Computed values

r2SCAN+rVV10 gives Sr2AgAuAs2 (P-6m2) a CIELAB lightness L* of 73, an a* value of -7, a b* (CIELAB color) of -4 and a chroma in the CIE L*a*b* colour space of 8.

DFT-r2SCAN gives As1 Nb1 O6 Sr1 (P312) a cell volume per atom of 13.5 Å^3/atom.

DFT-r2SCAN gives Co4 Ga3 Hf1 (P4/mmm) a NN Co–Ga separation of 2.50 Å and a NN Hf–Co separation of 2.59 Å.

DFT-r2SCAN gives Mg3HfIr4 (P4/mmm) an unscreened plasma energy of the conduction electrons of 6.34 eV, a lowest bare plasma energy over all polarisations of 6.26 eV, a first (lowest) plasmon energy of 18.96 eV, a solar absorptance at zero transmittance of 38 %, a visible light transmission (VLT) through a 10 nm film of 21 % and a width of the photon-energy range with hyperbolic dispersion of 0.00 eV.

DFT-r2SCAN gives Cu2 Mg1 O4 (Fd-3m) an effective density of states for holes at T = 300 K of 5.5e+20 cm^-3, an energy separation to the next valence band of the same spin of 0.00 eV and an absolute VBM↑–VBM↓ separation of 0.60 eV.

r2SCAN+rVV10 predicts that C10H9BrCuNS (P-1) has an EFG tensor eigenvalue V_zz for N of -5.18 ×10²¹ V/m², a N-site field-gradient asymmetry parameter of 0.14, a N NQCC (absolute value) of 2.56 MHz, a max. NQR freq. (N) of 2.01 MHz, an EFG tensor eigenvalue V_zz for Cu of 10.5 ×10²¹ V/m² and a Cu-site field-gradient asymmetry parameter of 0.92.

DFT-r2SCAN predicts that Ga1 Mn1 V6 (Amm2) has a Ga NQCC (absolute value) of 4.12 MHz and a max. NQR freq. (Ga) of 2.08 MHz.

DFT-r2SCAN predicts that Am4 O10 Pu1 (I4/mmm) has a formation energy from the elements of -3.19 eV atom⁻¹.

DFT-r2SCAN gives As1 Cr4 P3 (Pmm2) a NN Cr–P separation of 2.40 Å and a NN Cr–As separation of 2.52 Å.

r2SCAN+rVV10 gives As1 Mg4 Rb1 Sb2 (P4/mmm) an EFG tensor eigenvalue V_zz for Rb of -0.081 ×10²¹ V/m², a Rb-site field-gradient asymmetry parameter of 0.00, a Rb NQCC (absolute value) of 0.262 MHz, a max. NQR freq. (Rb) of 0.131 MHz, an EFG tensor eigenvalue V_zz for Mg of -1.74 ×10²¹ V/m² and a Mg-site field-gradient asymmetry parameter of 0.28.

DFT-r2SCAN gives Y8Cu7MgO20 (P1) an E_hull of 41 meV/atom, a crystal binding energy relative to isolated atoms of 5.87 eV atom⁻¹ and a density of 5.28 g/cm3.

DFT-r2SCAN predicts that Ag3 Ba3 Mg1 (C2/m) has a Bader partial charge averaged over Ba sites of 1.08 e, a Bader partial charge averaged over Mg sites of 0.94 e and a Bader partial charge averaged over Ag sites of -1.40 e.

DFT-r2SCAN predicts that Cd2 Th1 (P6/mmm) has a cell volume per atom of 25.4 Å^3/atom.

r2SCAN+rVV10 shifted to the HSE06 gap predicts that Br8 H2 K1 U1 (P-1) has a principal refractive index at 589 nm (25° from a) of 1.88, an index of refraction at 31° to the b-axis for a wavelength of 589 nm of 1.89 and a RI at 589 nm (59° from the c axis) of 1.95.

DFT-r2SCAN predicts that Ag4 Au1 Sr2 Zn3 (P-4m2) has a CIELAB lightness L* of 91, an a* value of -1, a b* (CIELAB color) of 1 and a chroma in the CIE L*a*b* colour space of 1.

r2SCAN+rVV10 predicts that TlCuUTe4 (P21/m) has a magnitude of m_s(U) with SOC of 1.87 μB.

r2SCAN+rVV10 predicts that Cl4 Er1 Na1 (P2/c) has an elastic constant C11 of 32.1 GPa, an elastic constant C12 of 20.3 GPa, an elastic constant C13 of 19.2 GPa, an elastic constant C22 of 36.4 GPa, an elastic constant C23 of 17.5 GPa and an elastic constant C33 of 48.4 GPa.

DFT-r2SCAN predicts that CaAg2F8 (P4/mcc) has a hole effective mass m_h* in the (001) plane of 2.9 m₀ and a hole mass parallel to the c-axis of 7.3 m₀.

DFT-r2SCAN predicts that SrNiPdP2 (I-4m2) has a Bader partial charge averaged over Sr sites of 1.37 e, a Bader partial charge averaged over Ni sites of 0.11 e, a Bader partial charge averaged over Pd sites of -0.29 e and a Bader partial charge averaged over P sites of -0.60 e.

r2SCAN with spin–orbit coupling predicts that Al1 Cu1 Hg2 Te4 (Pmn2_1) has a valence-band spin splitting of 1 meV, a linear-in-k valence-band spin-splitting parameter of 0.29 eV Å, a magnitude of the conduction-band spin splitting of 4 meV and a spin-splitting strength α in the conduction band of 0.57 eV Å.

DFT-HSE06 predicts that Fe2P2O7 (P21/c) has a calculated smallest direct band-gap energy E_g,dir of 4.15 eV.

r2SCAN+rVV10 predicts that As4 Cd2 Cs2 U1 (C2/m) has a Bader partial charge averaged over Cs sites of 0.74 e, a Bader partial charge averaged over U sites of 1.68 e, a Bader partial charge averaged over Cd sites of 0.39 e and a Bader partial charge averaged over As sites of -0.99 e.

DFT-r2SCAN predicts that Am2 Cu1 Rb1 S4 (Cmcm) has a DOS at the Fermi level (SOC included) of 0.81 per eV per atom.

DFT-r2SCAN predicts that half-Heusler MgAgAs has a Bader volume averaged over Mg sites of 6.7 Å^3, a Bader volume averaged over Ag sites of 23.6 Å^3 and a Bader volume averaged over As sites of 31.7 Å^3.

r2SCAN+rVV10 gives Sn1 Te1 Y2 (P4/mmm) a C_abs/V of a small sphere in water (400–700 nm) of 16 μm²/μm³ and a C_abs/V of a small sphere in water (700–1350 nm) of 9.3 μm²/μm³.

r2SCAN shifted to the HSE06 gap predicts that LiInSnO4 (Imma) has a long-wavelength index of refraction of 1.84, an ε_∞ of 3.38, a RI at 589 nm of 1.87, an optical birefringence (λ → ∞) of 0.015, a birefringence Δn at 589 nm of 0.016 and a constringence of 36.

DFT-r2SCAN gives Li2 Pa1 Pt2 (R-3m) a Pa 6d electron count per atom (filled states) of 3.1, an E_F-referenced center of mass of the occupied Pa 6d partial DOS of -3.14 eV, a Pa 5f electron count per atom (filled states) of 1.6, an E_F-referenced center of mass of the occupied Pa 5f partial DOS of -1.84 eV, a Pt 5d electron count per atom (filled states) of 8.9 and an E_F-referenced center of mass of the occupied Pt 5d partial DOS of -3.94 eV.

DFT-r2SCAN gives Au1 Rh1 Zn1 (P6_3/mmc) a DOS at the Fermi level (SOC included) of 0.17 per eV per atom.

r2SCAN+U predicts that NaYbNiWO6 (P21) has a net spin moment of 0.00 Bohr magnetons per atom.

r2SCAN with spin–orbit coupling predicts that FrK2TaTe4 (I-42m) has a SOC-corrected r2SCAN band gap of 1.40 eV.

DFT-r2SCAN predicts that Co1 Ge2 Zr1 (P4/nmm) has a DOS at the Fermi level of 0.43 per eV per atom.

DFT-r2SCAN gives Zr5Ru (C2/m) an elastic constant C46 of -13.4 GPa.